Task: estimate the DFT (r2SCAN) result for Ni₂Ru₄Pt₃ [C2/m, no. 12].
Answer: interband ε2 (3 eV) 18 and interband ε2 (5 eV) 5.7

Task: estimate the r²SCAN+U result for Fe2WO6 [Pbcn].
Answer: shear modulus 85.1 GPa, Young's modulus 224 GPa, Poisson ratio 0.32, density 6.82 g/cm³, hydrostatic bulk modulus 206 GPa and universal anisotropy index 0.23

Q: What does r²SCAN+rVV10 give for VF5 [P21]?
A: The electron mass (along a) is 2.9 m_e.

Task: estimate the DFT (r2SCAN) result for La2YScO6 [P21/c].
Answer: computed least direct gap 4.78 eV

Task: estimate the r²SCAN+rVV10 result for C₁₃H₂₀Cl₂N₂Ru [Cc, no. 9].
Answer: field gradient Vzz (Ru) 5.93 ×10²¹ V/m², field gradient's asymmetry (Ru) 0.77, quadrupole coupling size (Ru) 66.0 MHz and highest NQR line (Ru) 18.1 MHz

Q: What does DFT (r2SCAN) give for Ni5Cu2Zn2 [C2/m]?
A: The bulk modulus is 181 GPa.

Task: estimate the r²SCAN+rVV10 shifted to the HSE06 gap result for SnNTe [P2₁/c, no. 14].
Answer: refractive index at 589 nm (along c) 2.32, refractive index at 589 nm (along b) 2.32 and refractive index at 589 nm (perpendicular to the bc plane) 3.41

Q: What does DFT (r2SCAN) give for YbNiSn [Pnma, no. 62]?
A: The width of hyperbolic range is 0.00 eV and the mean interband ε2 from 800 to 2500 nm is 34.

Task: estimate the r²SCAN+rVV10 result for Sr₃BiTe₄ [I4/mmm, no. 139].
Answer: absorption of a small sphere in water (400 to 700 nm) 4.6 μm²/μm³ and absorption of a small sphere in water (700 to 1350 nm) 28 μm²/μm³

Task: estimate the DFT (r2SCAN) result for SrPd₂In₂ [P4/nmm, no. 129].
Answer: states at the Fermi level 0.48 per eV per atom

Q: What does DFT (r2SCAN) give for La₁₅Mg₄Al [P4/mmm, no. 123]?
A: The volume is 33.4 Å³ per atom.

Q: What does r²SCAN+U give for Ni2NbBO6 [Pnma]?
A: The mean Bader basin volume (Ni) is 8.8 Å³, the mean Bader basin volume (Nb) is 9.4 Å³, the mean Bader basin volume (B) is 1.2 Å³ and the mean Bader basin volume (O) is 11.6 Å³.